DFT results

| compound | method | remark | result |
|---|---|---|---|
| Zr₃Al₃C₅(0001) on SrCuAs(0001) | r2SCAN+rVV10 | this method failed a lab check: work of separation | work of separation 1.00 J/m² |
| KrF₂(112) on CdGeAs₂(110) | r2SCAN+rVV10 | - | work of separation 5.53 J/m²; shortest distance across 1.78 Å; interface dipole 1.80 eV |
| MoP₂(010) on ZnO(101̄0) | r2SCAN+rVV10 | this method failed a lab check: work of separation | work of separation 1.46 J/m² |
| ErMg(110) on hexagonal C(0001) | r2SCAN+rVV10 | - | work of separation 0.98 J/m²; shortest distance across 2.48 Å; contact potential -0.48 eV |